ZnZr<sub>6</sub>N<sub>4</sub> [Cmcm, no. 63], interstitial beryllium atom by r2SCAN -> change in the cell's net magnetic moment due to a single beryllium interstitial 0.00 μ_B